Simulation summary

| compound | system | theory | remark | principal ²⁷Al hyperfine value (smallest in size) [MHz] | principal ²⁷Al hyperfine value (middle in size) [MHz] | principal ²⁷Al hyperfine value (largest in size) [MHz] |
|---|---|---|---|---|---|---|
| AlN | vacancy–Hf complex (V_N–Hf_Al), charge -1, spin 1/2, about C1 symmetry, nucleus: Al with 3 N at 1.93 to 1.96 Å, 2.84 Å from the atom with the most spin | DFT-HSE06 | the isotropic part lacks core polarization | 173 | 179 | 219 |